First-principles data

Crystal; Space group; System; Method; Remark; Isotropic hyperfine coupling A_iso of the ⁷³Ge nucleus [MHz]; ⁷³Ge axial hyperfine parameter b (defined by A∥ = a + 2b) [MHz]
diamond-cubic Ge; Fd-3m; Cu on Ge's site, at the measured lattice, charge -1, spin 1, about C3v symmetry, nucleus: Ge with 1 Cu at 2.35 Å and 3 Ge at 2.44 to 2.46 Å, 2.35 Å from the atom with the most spin, mean of 3 alike; PBEsol on HSE06 geometries; "the ground state is unsure; probably depends on the cell's size; sensitive to the k-mesh; the isotropic part lacks core polarization"; -22.0; -2.96